DFT results

Q: What does HSE06 on r²SCAN+rVV10 geometries give for substitutional Y on the Hf site with a paired O vacancy at the 180° domain boundary on the (010) plane in polar Pca2₁ Hf0.5Zr0.5O2 (with the tetragonal pattern reversed and the polar layers in register, which is locally Pbca, cations ordered in planes that alternate along c, charge +1, defect at (0, 0, 0) and (0.25, -0.25, -0.25) of the non-polar parent's cell, 3-fold O site, one defect per 53 Å² of wall) (remark: not checked against measurements; the defect partly reverses its neighbours; the defect changes its form as the wall passes; the defect's form is only metastable; uncorrected for its images' field, which can attract the wall)?
A: The absolute domain-to-domain energy difference of the defect is 0.118 eV.